r²SCAN predicts that Li substituting for Sn in Ni3Sn [P63/mmc] (1 in 6) has an a-axis length of 5.215 Å, a unit-cell edge length c of 4.167 Å, a mean dopant-site bond length (CN = 12) of 2.575 Å and a ΔV_atom/V_atom of -2.118 %.
SevenNet-l3i5 (machine-learned potential) predicts that a (110) slab of Nb2MoCo intermetallic [Fm-3m] (8.8 Å thick) has a surface energy σ of 1.65 J/m².